Simulation summary

Compound	Space group	Functional	Remark	Computed energy gap [eV]
Sn5ZnS3Se3	R3	r2SCAN+rVV10+SOC	-	0.00
InAl4PSb4	I-4	BEEF-vdW	-	1.11
Hg6STe5	C222	r2SCANh	doubtful: the k-points may have missed a band edge, or a crossing of bands	0.16
Mg4HfSnO8	F-43m	HSE06	-	4.40
Hf6PtAl2	P-62m	r2SCAN+SOC	-	0.00
CdAuSn	F-43m	r2SCAN	-	0.00
LaAgCdP2	P3m1	HSE06	-	1.19
Hf3NbN4	I4/mmm	HSE06	-	0.00